Calculations on tetragonal HfPtAg [I4mm] with OFR2 yield an enthalpy of formation of -0.70 eV atom⁻¹.
With WC, we obtain for rhombohedral InGa3TlSb5 [R3m] (remark: doubtful: it includes the strain energy of another functional's geometry) an enthalpy of formation of -0.02 eV atom⁻¹.